Task: estimate the DFT (r2SCAN) result for Y$_{4}$AlSe$_{3}$ in Pm$\bar{3}$m.
Answer: crystal density 5.19 g/cm3, E$_{compound}$ − E$_{competing}$ phases 17 meV atom⁻¹ and electronic density of states at the Fermi level N(E$_{F}$) 0.30 per eV per atom

Task: estimate the DFT (r2SCAN) result for ZrPt (131) in Cmcm.
Answer: work function φ 3.77 eV

Q: What does r2SCANh give for Zn$_{7}$Sn(O$_{2}$)$_{8}$ in R$\bar{3}$?
A: The calculated band-gap energy is 2.79 eV.

Q: What does DFT (r2SCAN) give for CdZn$_{2}$Se$_{3}$ (22$\bar{1}$) in Cc?
A: The surface energy is 0.53 J/m².